Simulation summary

MoReS4, sheet, +1% uniaxial strain along a shortest lattice vector / GGA-PBE / calculated band-gap energy: 0.00 eV
HfPtS4 (space group P2/m), +2% biaxial strain in the (100) plane / mBJ / calculated band-gap energy: 1.04 eV
Zr3Sn (space group Fm-3m) / GGA-PBEsol (remark: without LO-TO splitting) / highest phonon wavenumber at q = 0 (without LO–TO splitting): 184 cm⁻¹
orthorhombic TaSi (space group Cmmm, no. 65) / DFT-LDA / average volume per atom: 15.1 Å3/atom
Pb2SnTiO6 (space group P4mm) / GGA-PBE / K_0: 71 GPa
cubic CdZnIn₄O₈ (space group F4̄3m, no. 216), biaxial ε_∥ = +1%, (110) plane / MACE-MPA-0 (machine-learned potential) / average volume per atom: 14.0 Å3/atom
tetragonal YBi₂O₄Cl (space group P4/mmm, no. 123), under uniaxial strain of +1.5% in the [001] direction / PET-MAD-S 1.6 (machine-learned potential) / strain-induced change in total energy: 0.888 meV per atom / uniaxial stress (tension positive): 1.118 GPa
orthorhombic Ni₃Pd₃Sn₂ (space group Pmm2, no. 25), constrained to the Ni₃Cu₃Sn₂ lattice / GGA-PBEsol / mean nearest-neighbour (NN) spacing: 2.563 Å / mean bond length between the Pd site and its 12 nearest neighbours: 2.651 Å